K2SiO3 in No. 63 / DFT (LDA) / electron effective mass: 0.43 electron masses
HfZrV2S8, two-dimensional (2D) nanosheet / r2SCAN+rVV10 / density of states within about 0.4 eV of the Fermi level: 0.375 states/eV per atom / spin polarisation near the Fermi level: 92.92 % / largest spin moment on one atom: 1.234 μB
B6N3Sb2P in No. 157 / DFT-PBE / formation energy: 0.5 eV per atom
GePbCSn in R3m, Ga substituting for Ge, 14.3% Ga / rev-vdW-DF2 / density of states within about 0.4 eV of the Fermi level: 0.241 states/eV per atom